Computed values

Au5Cu4 (I4/mmm), (001) surface, 7.3 Å film by DFT (r2SCAN) -> ⟨dNN⟩ 2.566 Å, film thickness measured between the outermost atomic centers 5.353 Å, shortest interatomic distance 2.485 Å